First-principles data

At the HSE06-D3(BJ)//r²SCAN+rVV10 level, the reaction O-H* + HfCpCl3 → O-Hf(C5H5)Cl2* + HCl (HfCpCl3 = trichloro(cyclopentadienyl)hafnium) at a full inhibitor layer of acetic acid (bound by AcOH + OH* → C2H3O2* + H2O; 3.4 per nm²) on a-SiO₂ slab with 4.1 surface OH per nm² (slab cell with a surface area of 1.45 nm²) (remark: not checked against measurements; an unconfirmed saddle; one patch of a glass that a learned potential made; the slab has a lower form) shows a transition-state energy (relative to the separated reactants) of 0.76 eV, an activation barrier (from the adsorbed state) of 1.75 eV and a shift of the transition-state energy by the inhibitor (inhibited less uninhibited surface, each at its best site) of 1.27 eV.

According to r²SCAN+rVV10, the reaction Si-H + H2O → Si-OH + H2 of one molecule with one Si-H bond in hydrogenated amorphous silicon carbonitride (SiCN:H) with 39% H (modelled as Si36N22C28H54) (at one 1.5 Å bond picked as typical, with the attacked Si bonded to 1 H, 1 N and 2 C, and the leaving H to 1 Si) (remark: barely checked against measurements; the glass is a bond-switching model; probably about 0.2 eV too low, to judge by coupled cluster on molecules) has a transition-state energy (relative to the free gas and the empty glass) of 1.46 eV and an activation barrier (from the molecule's lowest state beside the bond) of 1.93 eV.

At the rev-vdW-DF2//r²SCAN+rVV10 level, the reaction O-H* + Ru(EtCp)2 → O-Ru(EtCp)* + EtCpH (Ru(EtCp)2 = bis(ethylcyclopentadienyl)ruthenium) at a full inhibitor layer of aniline (bound by aniline + OH* → C6H6N* + H2O; 3.6 per nm²) on wurtzite CoO(0001) with 5.7 bridging OH per nm² (a model of cobalt's native oxide) (1.40 nm² cell) (remark: not checked against measurements; a higher saddle may lie on the way; an unconfirmed saddle; other bonds change too; this method nearly closes the oxide's gap) shows a transition-state energy (relative to the separated reactants) of 2.49 eV, an activation barrier (from the adsorbed state) of 3.10 eV and a shift of the transition-state energy by the inhibitor (inhibited less uninhibited surface, each at its best site) of 1.45 eV.

According to rev-vdW-DF2//r²SCAN+rVV10, the reaction RuO4 → RuO3* + O* at a full inhibitor layer of 1,3-dimethylimidazol-2-ylidene (bound by IMe → C5H7N2* + ½ H2; 3.8 per nm²) on bare Ru(0001) (1.57 nm² cell) (remark: not checked against measurements; from a constrained structure, not a true saddle; its electronic state is in doubt; the inhibitors move aside, over an unknown barrier; the top may be a constrained point on the way into the layer) has a transition-state energy (relative to the separated reactants) of -1.82 eV and a shift of the transition-state energy by the inhibitor (inhibited less uninhibited surface, each at its best site) of 2.72 eV.

At the rev-vdW-DF2//r²SCAN+rVV10 level, the reaction [C2H3O2]* + HfCp2Cl2 → Cl* + [C2H3O2]Hf(C5H5)2Cl* (HfCp2Cl2 = dichlorobis(cyclopentadienyl)hafnium) at a full inhibitor layer of acetic acid (bound by AcOH → C2H3O2* + ½ H2; 7.4 per nm²) on W (110), bare (slab cell with a surface area of 1.48 nm²) (remark: not checked against measurements; from a constrained structure, not a true saddle) shows a transition-state energy (relative to the separated reactants) of 5.17 eV and an activation barrier (from the adsorbed state) of 5.63 eV.

According to PBE0-D3(BJ) on r²SCAN+rVV10 geometries, the reaction Si-CH3 + HCl → Si-Cl + CH4 of one molecule with one Si-CH3 bond in OSG (SiCOH) with one methyl group per Si atom (modeled as Si₂₂C₂₂O₃₃H₆₆) (for one 1.85 Å Si–C bond selected for low transition-state energy, attacked Si coordinated by 2 O and 2 C, leaving C by 3 H and 1 Si, at 111°, 111° and 113° to the breaking bond) (remark: barely checked against measurements; the glass is a bond-switching model; probably about 0.2 eV too low, to judge by coupled cluster on molecules) has a transition-state energy (relative to the free gas and the empty glass) of 1.25 eV and an activation barrier (from the molecule's lowest state beside the bond) of 1.59 eV.

According to HSE06-D3(BJ)//r²SCAN+rVV10, the reaction MoCl5 → MoCl4* + Cl* at a full inhibitor layer of methanesulfonic acid (bound by MeSO3H + OH* → CH3SO3* + H2O; 3.6 per nm²), less one molecule per cell, on amorphous Al2O3 with 7.2 OH per nm² (1.11 nm² cell) (remark: not checked against measurements; an unconfirmed saddle; one patch of a glass that a learned potential made; the slab has a lower form) has a transition-state energy (relative to the separated reactants) of -0.85 eV, an activation barrier (from the adsorbed state) of 0.29 eV and a shift of the transition-state energy by the inhibitor (inhibited less uninhibited surface, each at its best site) of 1.11 eV.

According to r²SCAN on r²SCAN+rVV10 geometries, the reaction Si-O + HCl → Si-Cl + H-O of one molecule with one Si-O bond in fluorosilicate glass (SiOF) with 7% F (modelled as Si36F8O68) (at one 1.63 Å bond picked for a low transition state, with the attacked Si bonded to 4 O, and the leaving O to 2 Si at an angle of 132° to the bond) (remark: barely checked against measurements; the glass is a bond-switching model; probably about 0.2 eV too low, to judge by coupled cluster on molecules; the highest of 2 saddles) has a transition-state energy (relative to the free gas and the empty glass) of 1.11 eV and an activation barrier (from the molecule's lowest state beside the bond) of 1.33 eV.

At the rev-vdW-DF2//r²SCAN+rVV10 level, the reaction N-[C2H6ClSi]* + Ru(EtCp)2 → N-Ru(EtCp)* + [C2H6ClSi]EtCp (Ru(EtCp)2 = bis(ethylcyclopentadienyl)ruthenium) at a full inhibitor layer of dichlorodimethylsilane (bound by SiMe2Cl2 + H* → SiC2H6Cl* + HCl; 2.6 per nm²), less one molecule per cell, on amorphous Si3N4 with 4.3 NH2 and 4.3 NH per nm² (1.16 nm² cell) (remark: not checked against measurements; from a constrained structure, not a true saddle; its edge-sharing tetrahedra may be unusually reactive; one patch of a glass that a learned potential made; the slab has a lower form) shows a transition-state energy (relative to the separated reactants) of 5.07 eV and an activation barrier (from the adsorbed state) of 5.89 eV.

At the optB88-vdW//r²SCAN+rVV10 level, the reaction Ru(EtCp)2 → C14H17Ru* + H* (by C-H scission; Ru(EtCp)2 = bis(ethylcyclopentadienyl)ruthenium) at a full inhibitor layer of iodoethane (bound by EtI → C2H5* + I*; 2.7 per nm²), less one molecule per cell, on Cu (111), bare (slab cell with a surface area of 1.48 nm²) (remark: not checked against measurements; an unconfirmed saddle) shows a transition-state energy (relative to the separated reactants) of 0.01 eV, an activation barrier (from the adsorbed state) of 1.25 eV and a shift of the transition-state energy by the inhibitor (inhibited less uninhibited surface, each at its best site) of -0.16 eV.

At the rev-vdW-DF2//r²SCAN+rVV10 level, the reaction [C2H5O]* + MoO2Cl2 → Cl* + [C2H5O]MoO2Cl at a full inhibitor layer of ethanol (bound by EtOH → C2H5O* + H*; 5.1 per nm²) on bare C54-TiSi2(001) (1.57 nm² cell) (remark: not checked against measurements; from a constrained structure, not a true saddle; the slab has a lower form; the top may be a constrained point on the way into the layer) shows a transition-state energy (relative to the separated reactants) of 0.05 eV and an activation barrier (from the adsorbed state) of 0.59 eV.

At the r²SCAN+rVV10 level, the reaction MoCp2H2 → MoH2(C5H5)* + C5H5* (MoCp2H2 = bis(cyclopentadienyl)dihydridomolybdenum) at a full inhibitor layer of bis(dimethylamino)dimethylsilane (bound by SiMe2(NMe2)2 → SiC4H12N* + C2H6N*; 1.1 per nm²), less one molecule per cell, on bare TiN(100) (1.78 nm² cell) (remark: not checked against measurements; a spectator ligand has slipped on or left its metal; an unconfirmed saddle; its electronic state is in doubt) shows a transition-state energy (relative to the separated reactants) of -0.43 eV, an activation barrier (from the adsorbed state) of 1.64 eV and a shift of the transition-state energy by the inhibitor (inhibited less uninhibited surface, each at its best site) of 1.65 eV.

According to r²SCAN+rVV10, the reaction [C6H6N]* + Hf(MeCp)2Me2 → Me* + [C6H6N]Hf(MeCp)2Me (Hf(MeCp)2Me2 = dimethylbis(methylcyclopentadienyl)hafnium) at a full inhibitor layer of aniline (bound by aniline + OH* → C6H6N* + H2O; 4.2 per nm²), less one molecule per cell, on a-HfO₂ slab with 6.7 surface OH per nm² (slab cell with a surface area of 1.19 nm²) (remark: not checked against measurements; from a constrained structure, not a true saddle; one patch of a glass that a learned potential made) has a transition-state energy (relative to the separated reactants) of 1.00 eV and an activation barrier (from the adsorbed state) of 1.84 eV.